Calculated properties

With r2SCAN+rVV10//rev-vdW-DF2, we obtain for the reaction HCOOH* → HCOO* + H* on Ir(211) precovered with 1.6 (EtCp) per nm² (1.82 nm² cell) (remark: the same calculation in rev-vdW-DF2 missed its lab check on clean surfaces' barriers; the clean surface's cell may differ in width) a difference in gas-referenced transition-state energy between the covered and clean surfaces (covered − clean) of -0.11 eV.
With DFT (r2SCAN), we obtain for Re on Zr's site in HfZrO4 [P21] (an ordered alloy) a shortest Re–O separation, defect charge -1 of 2.04 angstrom, a rhenium displacement from the lattice site in the -1 charge state of 0.43 angstrom, a shortest Re–O separation, defect charge -2 of 2.08 angstrom, a rhenium displacement from the lattice site in the -2 charge state of 0.57 angstrom, a shortest Re–O separation, defect charge -3 of 2.08 angstrom and a rhenium displacement from the lattice site in the -3 charge state of 0.71 angstrom.
With PBEsol ΔSCF on HSE06 geometries, we obtain for an O atom (bonded to 4 Zr at 2.15 to 2.68 Å; 5.1 Å from the defect's centre; 5.1 Å into the amorphous ZrO2 from the other interface) at an O vacancy (charge 0; 5.6 Å into the amorphous ZrO2 from the interface) in a stack of a-ZrO2 on a-Al2O3 (remark: atoms' shifts narrowly missed their lab check; one small model of the interface) an O 1s chemical shift relative to the same atom in the absence of the defect of -0.08 eV, an initial-state part of the defect-induced O 1s BE shift (same atom, with vs. without the defect) of -0.05 eV and a final-state component of the O 1s CLS vs. the same atom in the defect-free cell of -0.03 eV.
Calculations on the reaction H2S(g) → SH* + H* (dissociative adsorption; SH goes to the In atom and H to the As atom) at two bonded surface atoms (bare In and bare As) on InAs(110) surface without adsorbates (1.57 nm² surface cell) with r2SCAN+rVV10 yield a d(S–In) at the TS (bond formed) of 2.59 angstrom, a d(H–As) at the TS (bond formed) of 1.69 angstrom, a d(S–H) at the TS (bond cleaved) of 1.89 angstrom and a lower limit of the transition-state imaginary frequency of 740 1/cm.
Calculations on the Ti_Si–Be_Si pair in 4H-SiC (4H polytype, charge 0, spin 1, on the hexagonal site of Si and the quasi-cubic site of Si, about Cs symmetry, nucleus: Si with 4 C at 1.87 to 1.90 Å, 1.87 Å from the atom with the most spin, mean of 2 alike) with hybrid DFT (HSE06) yield a local spin population from Voronoi analysis of 0.008 electrons, a s-orbital spin population in the atom's PAW sphere of -0.003 electrons and a Nd↑ − Nd↓ in the atom's PAW sphere of 0.009 electrons.
With RPBE-D3//r2SCAN+rVV10, we obtain for SiMe3Cl adsorbed on hydroxylated α-Al2O3(1-102), with 4.1 terminal OH and 4.1 bridging OH per nm² (coverage 0.82 per nm², intact) (remark: not checked against measurements; at best metastable, as a reacted form is lower in r2SCAN+rVV10) an energy of adsorption, negative when adsorption is favorable of -0.44 eV.
With r2SCAN on r2SCAN+rVV10 geometries, we obtain for one Ar atom in InGaZnO4 in non-crystalline form (remark: not checked against measurements; a learned potential made the glass) a solution energy E_sol at the lowest-energy site (gas-phase reference, negative = bound, median over 5 simulation cells) of 1.63 eV.
With rev-vdW-DF2, we obtain for carbon adatom on CO-precovered molybdenum (321) (9.0 × 10¹⁴ CO per cm²) (surface cell area 1.11 nm²) (remark: the surface itself rearranges; the layer has a lower arrangement that the search missed; the search may have missed a lower arrangement of the layer) a net Bader charge of the adsorbate of -1.35 e, an adsorption-induced work function change of -0.18 eV and a highest unscaled harmonic adsorbate frequency ω_max of 734 1/cm.
Calculations on thermal ALD of CoSi2 on Co/Si-terminated CoSi2(110) from Co(Me-amd)2, then SiCl4, then H2 (doses: 10 Pa for 2 s then 100 Pa for 10 s then 100 Pa for 10 s, with 5 s purges, Me-amd: N,N'-dimethylacetamidinate) with a mean-field microkinetic model on optB88-vdW//rev-vdW-DF2 (worse than guessing on published processes) (remark: this model missed its lab check; the model has no sink for the precursor's carbon, so any that stays limits growth; self-limited growth, off the film's composition, with solid Si3N4 favoured) yield a net growth per cycle (GPC) of Co at 200 °C of 0.60 atoms/nm² and a net growth per cycle (GPC) of Si at 200 °C of 0.60 atoms/nm².
Calculations on the etch step (*N)SiF3 + COF2(g) → *N(COF) + SiF4(g) (COF2 breaking the last Si-N back bond; once the site has reacted with 2 HF) on β-Si3N4(0001) with 6.0 F and 6.0 NH per nm² (1.50 nm² cell) with r2SCAN+rVV10 (remark: not checked against measurements) yield a reactant adsorption energy (negative if bound) of -0.42 eV, a relative energy of the separated products (separated reactants = 0) of -0.87 eV, an energy of reaction for the most favourable site examined, with reactants and products at infinite separation of -1.07 eV and a reaction energy from separated reactants to adsorbed products of -1.24 eV.
Calculations on a P_Be center in wurtzite BeO [P63mc] (defect charge +1, conc. 1E20 cm-3, temp. 300 K, relaxation-time approx., w/o free-carrier scattering) with r2SCAN + T-matrix and Boltzmann transport (remark: this method missed its lab check on dopants that give free carriers; the defect's scattering is probably a little low) yield a phonon frequency f_50 at 50% of the accumulated κph of 10 THz and a phonon mean free path Λ corresponding to a normalized cumulative thermal conductivity of 50% of 29 nm.
Calculations on a C atom (bonded to H and 2 C, and to Ru of the surface; C-C 1.45 to 1.53 Å, C-surface Ru 2.18 Å; one of 2 alike) of intact adsorbed CpH on (2×2)-O_hcp/Ru(0001) at θ_O = 0.25 (adsorbate coverage of 0.99 per nm²) with r2SCAN ΔSCF on r2SCAN+rVV10 geometries (remark: its lab check passed, but had no case like this; a bond of the surface opens) yield a C 1s binding energy (referenced to the Fermi level, calibrated to one measured line) of 283.48 eV.